Calculated properties

crystal & space group & case & functional & result \\
\hline
hexagonal Zr2GeN & P6_3/mmc & - & PBEsol & volume 15 Å³ per atom \\
cubic Ni-Co compound NiCo3 & Pm-3m & same cell size and shape as MoCo3 & PBEsol+DMFT & largest lasting moment of a d shell in the paramagnet 1.141 μB; largest instantaneous moment of a d shell 1.726 μB; mass enhancement of the quasiparticles 3.085 \\